First-principles data

formula, case, method, remark, ionisation energy [eV]
B2InN3, nanosheet, LAK, -, 5.36
ordered Hf0.8Zr0.2Se2, "nanosheet, under an in-plane biaxial strain of +2.4%", DFT (PBEsol), -, 5.71
SeTeW, nanosheet, DFT (r2SCAN), doubtful, 5.47
LiSbSeTe, sheet, DFT (PBEsol), -, 4.50
SSeSn, nanosheet, DFT (PBEsol), doubtful, 6.00
VOCl, sheet, DFT (r2SCAN), -, 5.78
InGaSSe, sheet, hybrid DFT (HSE06), doubtful, 6.90
cadmium selenide, nanosheet, DFT (LDA), -, 5.19
indium(III) chloride, nanosheet, DFT (PBEsol), -, 8.13
antimony telluride, nanosheet, SCAN, -, 5.03
germanium monosulfide, nanosheet, DFT (PBEsol), -, 4.58
ordered WS1.5Se0.5, nanosheet, DFT (LDA), doubtful, 5.58
arsenic trisulfide, nanosheet, DFT (PBEsol), -, 5.61
AgCrP2Se6, "nanosheet, in-plane uniaxial ε = +1.2%, ⊥ shortest lattice translation", hybrid DFT (HSE06), -, 6.08
titanium trichloride, nanosheet, hybrid DFT (HSE06), -, 6.94
zirconium molybdate, nanosheet, RPBE, -, 8.52
ordered BiAsSe0.5Te2.5, nanosheet, hybrid DFT (HSE06), doubtful, 5.21
Bi2GeTe4, nanosheet, DFT (PBEsol), doubtful, 4.65
C2NbSb, "nanosheet, in-plane uniaxial ε = +1.2%, ⊥ shortest lattice translation", HSE06@PBE, doubtful, 6.08
ordered Cd0.5Hg0.5Br2, "nanosheet, in-plane uniaxial ε = +3.2%, ⊥ shortest lattice translation", DFT (r2SCAN), -, 7.44
Bi2STe2, nanosheet, hybrid DFT (HSE06), -, 5.95
gallium telluride, "nanosheet, in-plane uniaxial ε = +4%, ⊥ shortest lattice translation", PBEsol+D3, -, 5.23
indium monosulfide, "nanosheet, under an in-plane biaxial strain of +6%", DFT (PBEsol), -, 6.06
Cu2WS4, sheet, DFT (LDA), -, 5.88
Bi2MnTe4, "nanosheet, under an in-plane biaxial strain of +3%", DFT (PBEsol), -, 4.93
Sb4S3SeTe2, "sheet, +2% uniaxial strain along a shortest lattice vector", DFT (PBEsol), doubtful, 5.27
SSeTi, "nanosheet, constrained to the SnSSe lattice", MS2, doubtful, 6.06
AsSbSeTe2, nanosheet, hybrid DFT (HSE06), -, 5.23
ordered InSe0.5S0.5, "nanosheet, under an in-plane biaxial strain of -1.2%", DFT (PBE), doubtful, 6.43
Ge3S4Se2, nanosheet, DFT (PBEsol), doubtful, 5.67
SnO, sheet, DFT (PBE), -, 5.39
Ga3Se4Te2Tl3, nanosheet, rev-vdW-DF2, doubtful, 5.89